Calculated properties

Within HSE06, Na$_2$Mg$_6$(CO$_3$)$_7$ (P-3c1) is found to have a theoretical minimum direct band gap of 7.19 eV, a density of 2.93 g/cm³ and an energy above the lowest-energy combination of other phases of 11 meV/atom.
NaLaTaMoO$_6$ (P2$_1$) was studied in HSE06, where its theoretical minimum direct band gap equals 2.63 eV.
Hg$_2$ZnS$_3$ (Cc) was studied in r2SCAN+rVV10, where its theoretical minimum direct band gap equals 0.54 eV.
Within HSE06, ZrRuO4 (I41md) is found to have a theoretical minimum direct band gap of 1.79 eV, a density of 6.09 g/cm³ and an energy above the lowest-energy combination of other phases of 103 meV/atom.
Within r2SCAN+U, Al2WO6 (Pbcn) is found to have a theoretical minimum direct band gap of 3.15 eV.
Within HSE06, Li$_2$CoP$_4$O$_{12}$ (Pbcn) is found to have a theoretical minimum direct band gap of 5.04 eV, a density of 2.78 g/cm³ and an energy above the lowest-energy combination of other phases of 16 meV/atom.
As measured, NaFeO2 (Pna21) has a density of 3.36 g/cm³ (β, orthorhombic, calculated from X-ray cell). Within HSE06, NaFeO2 (Pna21) is found to have a theoretical minimum direct band gap of 4.69 eV, a density of 3.38 g/cm³ and an energy above the lowest-energy combination of other phases of -65 meV/atom.
AcAgCdSb2 (P3m1) was studied in HSE06, where its theoretical minimum direct band gap equals 0.82 eV.
Within r²SCAN, Ni$_2$Mn$_3$O$_8$ (C2/m) is found to have a theoretical minimum direct band gap of 1.20 eV.
LiSi$_2$BN$_4$ (I-4) was studied in HSE06, where its theoretical minimum direct band gap equals 4.53 eV.
Within HSE06, AsTeBr (F-43m) is found to have a theoretical minimum direct band gap of 1.77 eV.
Within r2SCAN+rVV10, BF$_3$ (P2$_1$2$_1$2$_1$) is found to have a theoretical minimum direct band gap of 9.52 eV.
Within HSE06, TlInO$_2$ (I-42d) is found to have a theoretical minimum direct band gap of 2.92 eV.
Within r2SCAN+U, orthorhombic CaVO$_3$ is found to have a theoretical minimum direct band gap of 0.50 eV.
InVO$_4$ (Pnc2) was studied in HSE06, where its theoretical minimum direct band gap equals 3.82 eV.
InAlNbSe5 (P1) was studied in r2SCAN+rVV10, where its theoretical minimum direct band gap equals 0.33 eV.
Within HSE06, K$_3$Mn$_5$Al$_2$Ge$_2$O$_{18}$ (P2$_1$) is found to have a theoretical minimum direct band gap of 2.44 eV.
CsEuF₇Sc (Cmcm) was studied in HSE06, where its theoretical minimum direct band gap equals 4.83 eV.
Within HSE06, Y$_2$O$_2$(CN$_2$) (Fmmm) is found to have a theoretical minimum direct band gap of 4.16 eV.
Within HSE06, Rb$_2$YSbS$_4$ (R-3m) is found to have a theoretical minimum direct band gap of 2.22 eV.
Within r²SCAN, SrZrNSF (Pmmn) is found to have a theoretical minimum direct band gap of 2.12 eV.
Within HSE06, FrAcPo$_2$ (P6$_3$/mmc) is found to have a theoretical minimum direct band gap of 2.37 eV and a theoretical fundamental gap including spin–orbit effects of 1.49 eV.
Cu2TiO4 (P1) was studied in r²SCAN, where its theoretical minimum direct band gap equals 0.69 eV.
Ni$_2$FeNbO$_6$ (R3) was studied in PBE0, where its theoretical minimum direct band gap equals 4.17 eV, its density equals 5.77 g/cm³ and its energy above the lowest-energy combination of other phases equals 61 meV/atom.